Calculated properties

With M06-SX, we obtain for gallium selenide [Fm-3m] (remark: doubtful: it includes the strain energy of another functional's geometry) a relative total energy (I4/mmm phase taken as zero) of 77.40 meV/atom.

Calculations on ZnCuPt2 [Pmmm] with DFT-LDA (remark: doubtful: it includes the strain energy of another functional's geometry) yield a relative total energy (I4/mmm phase taken as zero) of 7.17 meV/atom.

With GGA-PBEsol, we obtain for CaC2 [P-1] (started as P-1 (form 1)) a relative total energy (I4/mmm phase taken as zero) of -0.63 meV/atom.

With HSE, we obtain for calcium peroxide [Fm-3m] (remark: doubtful: it includes the strain energy of another functional's geometry) a relative total energy (I4/mmm phase taken as zero) of 1206 meV/atom.

With HSE, we obtain for Ni2CaSb2 [P4/nmm] (remark: doubtful: it includes the strain energy of another functional's geometry) a relative total energy (I4/mmm phase taken as zero) of -9.79 meV/atom.

With DFT-LDA, we obtain for NbSn [R-3m] (remark: doubtful: it includes the strain energy of another functional's geometry) a relative total energy (I4/mmm phase taken as zero) of 121.9 meV/atom.

Calculations on Mo4Ta3 [I4mm] with DFT-LDA (remark: doubtful: it includes the strain energy of another functional's geometry) yield a relative total energy (I4/mmm phase taken as zero) of 48.45 meV/atom.

With GGA-PBEsol, we obtain for SnTe [F-43m] a relative total energy (I4/mmm phase taken as zero) of 287.8 meV/atom.